## WSeTe (P-3m1), sheet, 3 layers
PBE+D3(BJ) results
remark: doubtful
electron affinity (EA): 3.42 eV

## cassiterite (stannic oxide), (1 0 0) surface plane, 4.8 Å slab
PBEsol results
electron affinity (EA): 6.22 eV
measured: SnO2 (P42/mnm): electron affinity = 4.8 eV

## AlBNP (Cm, No. 8), (0 1 0) surface plane, 7.7 Å slab
LDA results
electron affinity (EA): 4.27 eV

## BiSbSeTe2 (C2/m), sheet, 3 layers
PBE0@PBE results
electron affinity (EA): 4.24 eV

## magnesium telluride (P6$_3$mc, No. 186), (10$\bar{1}$0) surface plane, 7.9 Å slab
HSE06@PBE results
electron affinity (EA): 3.29 eV

## Hf$_3$SiO$_8$ (Cmmm, No. 65), (0 1 0) surface plane, 9.9 Å slab
BLYP results
electron affinity (EA): 4.81 eV

## SnSiO$_4$ (Cmmm, No. 65), (0 1 0) surface plane, 6.4 Å slab
WC results
electron affinity (EA): 6.27 eV

## Al$_2$PSb (R3m, No. 160), (11$\bar{2}$0) surface plane, 8.2 Å slab
HSE06 results
electron affinity (EA): 4.05 eV

## In2NP, (100) film, about 8 Å thick (on the ordered crystal's own axes), with Sb for the outermost P
PBEsol results
electron affinity (EA): 4.09 eV

## CuPt-ordered GaAlAs$_2$ (R3m, No. 160), (11$\bar{2}$0) surface plane, 12.2 Å slab
r²SCAN results
electron affinity (EA): 4.12 eV

## GeSi$_3$C (Cm, No. 8), (0 1 0) surface plane, 3.5 Å slab
r²SCAN results
electron affinity (EA): 4.31 eV

## alpha-stannous oxide, 2D form, 3-layer
LDA results
electron affinity (EA): 4.26 eV
measured: SnO (P4/nmm): electron affinity = 3.8 eV (printed film about 4 nm thick, UPS)

## SiSn (P6$_3$mc, No. 186), (11$\bar{2}$0) surface plane, H-capped slab of thickness 4.2 Å
r²SCAN results
electron affinity (EA): 2.62 eV

## digold trisulfide (Fdd2, No. 43), (0 1 0) surface plane, 7.2 Å slab
PBE+D3 results
electron affinity (EA): 4.84 eV

## B$_3$As$_2$Sb (P3m1, No. 156), (11$\bar{2}$0) surface plane, 7.0 Å slab
PW91 results
electron affinity (EA): 4.70 eV

## Mg$_2$Cd$_3$Te$_5$ (R3m, No. 160), (11$\bar{2}$0) surface plane, 6.9 Å slab
PBEsol results
electron affinity (EA): 3.61 eV

## ScInN$_2$ (P4/mmm, No. 123), (1 1 0) surface plane, 11.5 Å slab
LDA results
electron affinity (EA): 3.87 eV

## Zn$_2$STe (R3m, No. 160), (11$\bar{2}$0) surface plane, 6.1 Å slab
HSE06@PBE results
electron affinity (EA): 3.48 eV

## Al2AsSb (R3m), (11-20) surface, 4.2 Å film
r²SCAN results
electron affinity (EA): 3.63 eV

## HgZnSeTe (R3m, No. 160), (11$\bar{2}$0) surface plane, 8.8 Å slab
PBE results
electron affinity (EA): 4.22 eV

## KO$_3$Cl phase II, (11$\bar{2}$0) surface plane, 8.6 Å slab
r²SCAN results
remark: doubtful
electron affinity (EA): 0.85 eV

## InGaAlAs$_3$ (P3m1, No. 156), (11$\bar{2}$0) surface plane, 6.1 Å slab
LDA results
electron affinity (EA): 5.05 eV

## AlGa$_2$N$_3$ (Fmm2, No. 42), 2D form, 2-layer
PBEsol0 results
electron affinity (EA): 2.43 eV

## gamma-CsPbI3 (Pnma), (010) surface, 4.9 Å film
PBE results
electron affinity (EA): 2.99 eV